With r2SCAN with semicore states, we obtain for an O atom (bonded to 1 In and 2 Ga at 1.82 to 2.16 Å) in amorphous InGaZnO4 (defect-free, quenched sample 7) (remark: such values missed their lab check; a learned potential made the glass) a ¹⁷O quadrupolar coupling constant C_Q of 5.18 MHz.
Calculations on an O atom (bonded to 1 In and 2 Zn; 3.08 Å from the defect) at an O vacancy holding two H (charge +2; as one H on metal and a hydroxyl; the missing O was bonded to 1 In, 1 Ga and 2 Zn; nearest metals Zn at 1.7 Å, Ga at 2.0 Å, Zn at 2.1 Å, In at 3.0 Å and Ga at 3.4 Å) in amorphous mixed oxide of indium, gallium and zinc in the atomic proportions 3:1:2 with LAK on r2SCAN geometries (remark: such values missed their lab check; a learned potential made the glass; includes a lasting rearrangement of the glass) yield a ¹⁷O quadrupolar coupling constant C_Q of 4.41 MHz.
Calculations on an O atom (bonded to 3 In and 1 Ga; 3.44 Å from the defect) at interstitial H (charge +1; as a hydroxyl; nearest metals Zn at 2.2 Å, Zn at 2.3 Å, Zn at 2.4 Å, In at 2.8 Å and In at 2.9 Å) in amorphous mixed oxide of indium, gallium and zinc in the atomic proportions 5:1:6 with r²SCAN (remark: such values missed their lab check; a learned potential made the glass) yield a ¹⁷O quadrupolar coupling constant C_Q of 3.54 MHz and an asymmetry parameter η of the electric field gradient tensor of 0.74.
Calculations on an O atom (bonded to 2 In and 1 Ga; 3.50 Å from the defect) at an O vacancy holding one H (charge -1; as H on metal; the missing O was bonded to 3 In and 1 Ga; nearest metals Ga at 1.3 Å, In at 1.7 Å, In at 2.6 Å, In at 2.6 Å and In at 3.7 Å) in amorphous In-Ga oxide (In:Ga = 3:1) with LAK on r2SCAN geometries (remark: such values missed their lab check; a learned potential made the glass; metals trap two of the electrons, and in HSE06 such forms are almost never as stable as charge +1) yield a ¹⁷O quadrupolar coupling constant C_Q of 5.19 MHz.
With HSE06 on r2SCAN geometries, we obtain for an O atom (of a hydroxyl; neighbours In at 2.26 Å (which has 5 O), In at 2.27 Å (6 O), In at 2.31 Å (4 O); H at 0.997 Å; 1.0 Å from the defect) at an O vacancy holding two H (charge +2; as one H on metal and a hydroxyl; the missing O was bonded to 3 In; nearest metals In at 2.0 Å, In at 2.2 Å, In at 2.2 Å, Ga at 3.0 Å and Zn at 3.1 Å) in amorphous mixed oxide of indium, gallium and zinc in the atomic proportions 4:2:3 (remark: such values missed their lab check; a learned potential made the glass) a ¹⁷O quadrupolar coupling constant C_Q of -4.11 MHz and an asymmetry parameter η of the electric field gradient tensor of 0.53.
With r2SCAN with semicore states, we obtain for an O atom (bonded to 3 In at 2.02 to 2.16 Å) in amorphous In-Ga-Zn oxide (In:Ga:Zn = 2:1:1) (defect-free, quenched sample 4) (remark: such values missed their lab check; a learned potential made the glass) a ¹⁷O quadrupolar coupling constant C_Q of 4.48 MHz.
With r²SCAN, we obtain for an O atom (bonded to 3 In and 1 Zn; 3.83 Å from the defect) at interstitial H (charge -1; as H on metal; nearest metals In at 1.7 Å, In at 2.1 Å, In at 3.1 Å, Ga at 3.2 Å and Ga at 3.4 Å) in amorphous mixed oxide of indium, gallium and zinc in the atomic proportions 4:1:1 (remark: such values missed their lab check; a learned potential made the glass; usually not the lowest form at this charge) a ¹⁷O quadrupolar coupling constant C_Q of 5.05 MHz and an asymmetry parameter η of the electric field gradient tensor of 0.39.
Calculations on an O atom (bonded to 4 Zn; 3.83 Å from the defect) at an O vacancy (charge +2; the missing O was bonded to 1 Ga and 2 Zn; nearest metals Zn at 1.9 Å, Ga at 2.4 Å, Zn at 2.5 Å, Ga at 2.8 Å and Zn at 3.6 Å) in amorphous In-Ga-Zn oxide (In:Ga:Zn = 1:3:6) with LAK on r2SCAN geometries (remark: such values missed their lab check; a learned potential made the glass; the sign means little, as η is near 1) yield a ¹⁷O quadrupolar coupling constant C_Q of -2.27 MHz.
Calculations on an O atom (bonded to 4 In; 3.22 Å from the defect) at interstitial H (charge -1; as H on metal; nearest metals Zn at 1.6 Å, In at 1.9 Å, Zn at 2.4 Å, Zn at 2.7 Å and In at 2.8 Å) in amorphous ternary oxide containing indium and zinc in a mole ratio of 1 to 1 with HSE06 on r2SCAN geometries (remark: such values missed their lab check; a learned potential made the glass; usually not the lowest form at this charge) yield a ¹⁷O quadrupolar coupling constant C_Q of -3.28 MHz.
Calculations on an O atom (bonded to 3 In; 3.52 Å from the defect) at an O vacancy (charge 0; the missing O was bonded to 3 In and 1 Ga; nearest metals In at 2.1 Å, In at 2.1 Å, Ga at 2.2 Å, In at 2.4 Å and In at 2.6 Å) in amorphous In-Ga-Zn oxide (In:Ga:Zn = 3:1:1) with r²SCAN (remark: such values missed their lab check; a learned potential made the glass; it may ionize in a larger cell) yield a ¹⁷O quadrupolar coupling constant C_Q of 5.03 MHz and an asymmetry parameter η of the electric field gradient tensor of 0.17.
Calculations on an O atom (bonded to 1 In and 2 Ga at 1.87 to 2.03 Å) in amorphous In-Ga-Zn oxide (In:Ga:Zn = 1:1:2) (defect-free, quenched sample 4) with HSE06 on r2SCAN geometries (remark: such values missed their lab check; a learned potential made the glass) yield a ¹⁷O quadrupolar coupling constant C_Q of 5.81 MHz.
Calculations on an O atom (bonded to 1 In and 3 Zn; 3.58 Å from the defect) at an O vacancy holding one H (charge +1; as H on metal; the missing O was bonded to 2 In and 1 Ga; nearest metals Ga at 1.8 Å, In at 2.1 Å, In at 2.2 Å, Ga at 3.1 Å and Ga at 3.2 Å) in amorphous mixed oxide of indium, gallium and zinc in the atomic proportions 1:3:2 with HSE06 on r2SCAN geometries (remark: such values missed their lab check; a learned potential made the glass) yield a ¹⁷O quadrupolar coupling constant C_Q of -3.92 MHz.